Calculations on interstitial B in beta-Si3N4 (space group P63/m) with DD-RSH-CAM (remark: the guest may have taken a host atom's site) yield a closest boron–nitrogen distance, charge state -3 of 1.72 Å.